## Hg3Rb5 (space group P3m1)
GGA-PBE results
volume: 63 Å³/atom

## Ge3HfF10 (space group Pmmm)
BLYP results
remark: doubtful: it includes the strain energy of another functional's geometry
formation energy: -2.6 eV/atom